Crystal  Symmetry  Functional  Net magnetic moment [μB/atom]
orthorhombic Bi2Se3  Pnma  r2SCAN  0.00
mercury platinum chloride (Hg2PtCl7)  P-1  r²SCAN+rVV10  0.00